Calculated properties

According to HSE06, Hg on Al's site in α-Al2O3 (R-3c) (net spin 1 μB at charge +2 and 2 μB at charge +1) (remark: such barriers missed their lab check, and real ones can be far lower) has a classical hole trapping barrier from configuration-coordinate potential energy curves, defect charge +1 before capture of 0.10 eV and a Marcus-theory energy barrier to hole capture, initial charge +1 of 0.11 eV.
At the PBEsol level, a (243)-oriented cubic TiN surface (Fm-3m, cubic) (stepped N-terminated (111), no reconstruction, most stable PBEsol step termination at mid-range μ, minimum coordination 3 on N, ΔN_N = −1 per period vs. bulk and terraces) (remark: not checked against measurements) shows a γ_surf (chemical potentials midway between the pure elements' limits) of 3.13 J/m².
According to r2SCAN+rVV10, a gain peak (mostly the Ge-H stretch of GeH bonded to three Ge) in the infrared difference spectrum (after less before, reacting groups only, field normal to the surface, 20 cm-1 line width) of the step SiH3CH3(g) → SiH2CH3* + H* (at the two atoms of one dimer (bare Ge and bare Ge)) on clean Ge(001)-2×1 (2.6 nm² cell) (remark: the product may have lower forms) has a harmonic frequency ω of 2040 cm⁻¹.
According to DD-PBE0 on HSE06 geometries, a Ca_Ga-In_Ga pair in monoclinic Ga2O3 (charge +1, spin 1, on the Ga site with 6 O at a mean 2.00 Å and the Ga site with 6 O at a mean 2.00 Å, about C1 symmetry) has a spin population summed over all Ca atoms of 0.00 electrons, a spin population summed over all Ga atoms of -0.03 electrons, a spin population summed over all In atoms of 0.00 electrons and a spin population summed over all O atoms of 2.03 electrons.
At the r2SCAN level, a free-standing 0.62 nm diameter [110] nanowire of Al2Sc (Fd-3m) (9 atoms per repeat, as Al6Sc3) (remark: magnetic here, unlike the bulk, perhaps spuriously; functionals differ widely on its moments) shows a N(EF) (with broadening, EF within the gap) of 0.126 states/(eV atom).
According to HSE06, Ga-vacancy defect near the interface of a pseudomorphically strained Al0.5Ga0.5N epilayer on GaN(0001) (6.2 Å into the GaN from interface 1 (Ga-face (0001) GaN against Al0.5Ga0.5N), site bonded to 4 N) (remark: one site in one model; the defect moves or rebonds away from this site) has a net spin magnetic moment in charge state +2 of 1 Bohr magnetons, a minimum nitrogen–nitrogen separation across the vacancy in the +2 charge state of 1.43 Å and a largest atomic Hirshfeld spin population, on N, charge state +2 of 0.42 Bohr magnetons.
At the r2SCAN+rVV10 level, Cr substitution at Mo paired with a neighbouring H adatom, free-standing 2D 2H-MoSe2 (remark: the same atoms are lower as another defect; such values missed their lab check) shows a charge-state transition level (+/0) referenced to the VBM of 0.03 eV, a charge-state transition level (+/0) under the CBM of 1.54 eV, a (+1/0) transition level referenced to vacuum of -5.55 eV, a charge-state transition level (0/−) referenced to the VBM of 1.35 eV, a charge-state transition level (0/−) under the CBM of 0.22 eV and a (0/-1) transition level referenced to vacuum of -4.23 eV.
At the ωB97M-V//r2SCAN+rVV10 level, the ligand transfer F* + TiCl4 → Cl* + TiFCl3, which hands Cl to a top Hf atom (originally bonded to 6 F; already with 2 Cl in place of as many F) on HfF4(100) slab (surface area of 1.52 nm² per cell) (remark: r2SCAN+rVV10 missed its lab check on barriers; a higher saddle may lie on the way; other bonds change too; the barrier may be largely the molecule's release from another site; the saddle may be that of another motion) shows an energy barrier from the adsorbed state of 0.70 eV, a TS energy relative to separated reactants of -0.35 eV, an energy barrier of the back reaction from the adsorbed products of 0.31 eV and a max_(i<j) (Ej − Ei) along the reaction path, including desorption of 1.52 eV.
At the r2SCAN+rVV10//rev-vdW-DF2 level, the reaction Rh(PF3)* → Rh* + PF3* on Al/Rh-terminated RhAl(110) precovered with 7.9 P per nm² (in-plane cell area 1.01 nm²) (remark: the same calculation in rev-vdW-DF2 missed its lab check on clean surfaces' barriers; the layer has a lower arrangement that the search missed; the surface itself rearranges; counts from the reactant's rearranged layer; the top may be too high, as its layer is in a higher form than the reactant's; the search may have missed a lower arrangement of the layer; the barrier may be too low, as DFT didn't follow the whole path; it binds differently on the clean surface) shows a ΔETS relative to the clean surface (gas-phase reference for both) of -0.24 eV.
According to LAK ΔSCF on r2SCAN geometries, an In atom (neighbours O at 2.12, 2.14, 2.14, 2.16, 2.22 and 2.43 Å; nearest metal Ga at 3.09 Å; 3.91 Å from the defect) at interstitial H (charge +1; as a hydroxyl; nearest metals Ga at 2.5 Å, Ga at 2.6 Å, In at 2.8 Å, Ga at 2.8 Å and Ga at 2.8 Å) in non-crystalline In-Ga oxide of metal composition In:Ga = 1:5 (remark: not checked against measurements; a learned potential made the glass; includes a lasting rearrangement of the glass; without the cell's charged background, about 0.2 eV higher per unit of positive charge) has a XPS chemical shift ΔEb of the In 3d level relative to its mean in the defect-free film of -0.39 eV.
At the TASK on r2SCAN geometries level, cubic SrTiO3 (Pm-3m) doped with W on 3.7% of the Ti sites (6.2×10²⁰ cm⁻³) (periodic dopants in charge state q = 0, undoped lattice parameters from r2SCAN, w/o SOC) (remark: not checked against measurements) shows a number of free electrons per dopant atom of 2.
According to rev-vdW-DF2, the reaction TiCpCl3* → Ti(cyclo[CCHCHCHCH])Cl3* + H* on Al-terminated Al3Ti(110) precovered with 8.6 Cl per nm² (1.4 nm² cell) (remark: this method missed its lab check on clean surfaces' barriers; the surface itself rearranges; an adsorbed state may be short-lived; the layer rearranges into a higher form than its reference, and a lower one may exist; may include a further rebuilding of the surface; the layer is metastable) has a barrier height from the adsorbed reactant to the transition state of 2.07 eV.
According to HSE06, a Ga_Si-Sn_Si pair in quartz (SiO2) (P3221, trigonal) (charge 0, spin 1/2, about C1 symmetry, nucleus: Si with 4 O at 1.60 to 1.62 Å, 4.68 Å from the atom with the most spin) (remark: the isotropic part lacks core polarization) has a smallest-magnitude principal value of the ²⁹Si hyperfine tensor of 0.42 MHz, a median-magnitude eigenvalue of A(²⁹Si) of 0.74 MHz and a largest-magnitude principal value of the ²⁹Si hyperfine tensor of 0.78 MHz.
According to RPBE//r2SCAN+rVV10, the etch step (*P)2(*PBr)InBr → the surface without it + InBr(g) (InBr leaving; once the site has reacted with 1 Br2) on adsorbate-free InP(110) (surface area of 1.47 nm² per cell) (remark: not checked against measurements) has an E_rxn to the isolated products of 1.44 eV.
According to PBEsol, a rutile cell of 16 TiO2 formula units with 1 Ti replaced with Ga and 1 Li inserted interstitially (lowest-energy config. found, stress = 0, SG Cm, ideal rutile axes, a ≤ b) (remark: not checked against measurements; the rutile cell can't hold a distortion that may lower it) has an a of 4.594 Å, a unit-cell dimension b of 4.655 Å, a c-axis lattice constant of 2.936 Å, a V/Z of 31.39 Å³ and a max(abs(α − 90°), abs(β − 90°), abs(γ − 90°)) of 0.4 degrees.
At the r2SCAN level, Zn on C's site in Ta2C (P-3m1) (rich limits set by the pure elements or spontaneous vacancies, ignoring other compounds) (remark: not checked against measurements) shows a solution energy of Zn under Ta-rich conditions, relative to bulk Zn of 4.01 eV and a solution energy of Zn under C-rich conditions, relative to bulk Zn of 6.21 eV.
At the G0W0@ωB97X-D3(BJ)//ωB97X-D3(BJ) level, gaseous ZrCl3 (name: zirconium trichloride) (remark: not checked against measurements) shows an EB of occupied level 7 (numbered from the HOMO, degenerate levels grouped) of 38.1 eV and an EB of occupied level 8 (numbered from the HOMO, degenerate levels grouped) of 38.7 eV.
At the LAK on r2SCAN geometries level, an O atom (bonded to 3 In and 1 Zn; 3.11 Å from the defect) at an O vacancy (charge +2; the missing O was bonded to 1 In and 3 Zn; nearest metals Zn at 2.1 Å, Zn at 2.1 Å, In at 2.5 Å, Zn at 2.8 Å and In at 3.3 Å) in non-crystalline In-Zn oxide of metal composition In:Zn = 1:3 (remark: such values missed their lab check; a learned potential made the glass) shows a ¹⁷O quadrupole coupling C_Q (eQV_zz/h) of 2.40 MHz.
According to HSE06 ΔSCF on r2SCAN+rVV10 geometries, a surface Zr atom (bonded to 7 O, and to O of the adsorbate; 1.7 Å below the adsorbate-free surface's top heavy atom) beside adsorbed atomic O on hydroxylated m-ZrO2(-111) slab with 4.5 bridge-bonded OH per nm² of surface (adsorption density 0.75 nm⁻²) (remark: its lab check passed, but had no case like this; a bond of the surface opens; less sure for a transition metal in a compound) has a ΔBE(Zr 3d5/2) vs. the substrate peak of 0.19 eV.
At the HSE06 level, interstitial Na in cubic La2O3 (Ia-3) (remark: a lower state may be missing; this method missed its lab check) shows a most positive stable charge of 1 e and a minimum stable charge q_min of 0.00 e.
At the DD-PBE0 on HSE06 geometries level, a Pt_Hf center in ordered Hf0.5Zr0.5O2 (Pc, monoclinic) (polar orthorhombic phase, Hf and Zr in alternate (001) planes, charge -1, spin 1/2, about C1 symmetry, nucleus: Hf with 7 O at 2.06 to 2.25 Å, 3.57 Å from the atom with the most spin) (remark: hardly checked against measurements for such a metal; the isotropic part lacks core polarization) shows an isotropic component of the ¹⁷⁷Hf hyperfine tensor of -1.65 MHz and a dipolar ¹⁷⁷Hf hyperfine coupling constant T (A∥ = a_iso + 2T) of 0.33 MHz.
According to rev-vdW-DF2, the surface reaction Ni(cyclo[CCHCHCHCH])(NO)(ads) → Ni(NO)(ads) + cyclo[CCHCHCHCH](ads) on NiAl(100) (Al termination) (remark: this method missed its lab check; an adsorbate's ring lies on the surface, and has nearly left its metal; a lower path, on which other bonds change too, may exist) has a barrier height from the adsorbed reactant to the transition state of 0.80 eV.
According to PBEsol, Sr-doped polar orthorhombic Hf0.5Zr0.5O2 (Pca2₁) with Sr on 3.12% of cation sites and charge-compensating vacancies on 1.56% of O sites ((111) film, +1% biaxial strain, Zr16Hf15SrO63 SQS cell, homogeneous polarization switching with polar and spacer layers interchanged) (remark: the same calculation in r2SCAN+rVV10 missed its lab check; real films switch at far lower fields) has an Ec (intrinsic, max. path slope, forward) of 10.1 MV/cm and a backward intrinsic coercive field (maximum-slope estimate from the switching path) of 9.9 MV/cm.
According to G0W0@ωB97X-D3(BJ)//ωB97X-D3(BJ), gaseous Zr(OEt) (name: ethoxozirconium) (remark: not checked against measurements) has an EB of occupied level 1 (numbered from the HOMO, degenerate levels grouped) of 5.8 eV, an EB of occupied level 2 (numbered from the HOMO, degenerate levels grouped) of 6.3 eV, an EB of occupied level 3 (numbered from the HOMO, degenerate levels grouped) of 6.8 eV, an EB of occupied level 4 (numbered from the HOMO, degenerate levels grouped) of 11.3 eV, an EB of occupied level 5 (numbered from the HOMO, degenerate levels grouped) of 13.8 eV and an EB of occupied level 6 (numbered from the HOMO, degenerate levels grouped) of 14.7 eV.
At the DD-PBE0 on HSE06 geometries level, a B_Mg-Ti_Mg pair in MgO (charge 0, spin 3/2, about C1 symmetry, nucleus: Ti with 6 O at 2.08 to 2.26 Å, part of the defect and with the most spin) (remark: a state with opposed spins is lower; the ground state is unsure) shows a Voronoi spin population of the atom of 1.690 electrons.
According to ωB97M-V//r2SCAN+rVV10, dicobalt hexacarbonyl tert-butylacetylene adsorbed on bare GaAs(110) (not dissociated, surface concentration 0.74E14 cm-2) (remark: the same calculation in r2SCAN+rVV10 missed its lab check) has an adsorption energy, negative when adsorption is favourable of -0.96 eV.
According to PBEsol at r2SCAN's lattice, a Si_Y-Zr_Y pair in cubic Y2O3 (Ia-3, cubic) (charge -2, C1 symmetry, local vibrational mode: the only one found about its light atoms, mainly a stretch of O-Si) (remark: its lab check passed, but had no case like this) has a harmonic frequency ω of 636 cm⁻¹.
At the ωB97M-V/C-PCM//B3LYP-D4 with no outer waters level, the aqueous equilibrium [Cr(C6H4O2)(H2O)4]⁺ + C6H4O2²⁻ ⇌ [Cr(C6H4O2)2(H2O)2]⁻ + 2 H2O (ligand, in any protonation state: catecholate) (remark: the same calculation in ωB97M-V/SMD missed its lab check) shows a lg K for complex formation at 25 °C of 40.9.
According to r2SCAN with semicore states, an O atom (bonded to 2 Ga and 1 Zn at 1.83 to 2.09 Å) in non-crystalline Ga-Zn oxide of metal composition Ga:Zn = 2:1 (no defects, quench #8) (remark: such values missed their lab check; a learned potential made the glass) has a ¹⁷O quadrupole coupling C_Q (eQV_zz/h) of -4.62 MHz.
According to PBEsol ΔSCF on HSE06 geometries, a Zr atom (bonded to 5 O at 1.92 to 2.28 Å; 1.8 Å from the defect's centre; 4.5 Å into the amorphous ZrO2 from the interface) at an O vacancy (charge 0; 5.7 Å into the amorphous ZrO2 from the interface) in a stack of a-ZrO2-coated a-Al2O3 (remark: atoms' shifts narrowly missed their lab check; one small model of the interface; includes a wider rearrangement of the stack) has a Zr 3d core-level shift relative to the same atom in the defect-free structure of -0.86 eV, an initial-state contribution to the Zr 3d core-level shift relative to the same atom without the defect of -0.42 eV and a ΔEB^final(Zr 3d), screening term only, vs. the same atom without the defect of -0.44 eV.
According to r2SCAN+rVV10//rev-vdW-DF2, an adlayer of atomic Al on Al/Cu-terminated θ-CuAl2(101) (1.41 nm² cell) (remark: not checked against measurements; lies above a mixture of thinner and denser layers in rev-vdW-DF2) has an adsorbate formation energy averaged over the layer, 6.4 nm⁻², taking Al(s) as the zero of energy for Al of -0.03 eV, an adsorbate formation energy averaged over the layer, 8.5 nm⁻², taking Al(s) as the zero of energy for Al of -0.05 eV and an adsorbate formation energy averaged over the layer, 10.7 nm⁻², taking Al(s) as the zero of energy for Al of -0.05 eV.
At the r2SCAN+rVV10 level, a Mo atom (bonded to 2 O and 2 Cl, and to 2 N of the surface) of intact adsorbed MoO2Cl2 on AlN(10-10) with 1 ML of NH2 on Al and 1 ML of H on N (1 ML = one per top-layer atom of that element) (adsorption density 1.08 nm⁻²) shows a shortest Mo–O bond length of 1.68 Å, a distance from Mo to its farthest bonded O neighbor of 1.72 Å, a shortest Mo–Cl bond length of 2.31 Å, a distance from Mo to its farthest bonded Cl neighbor of 2.54 Å, a closest Mo–N contact distance to the surface of 2.22 Å and a distance from Mo to the farthest surface N atom bonded to it of 2.41 Å.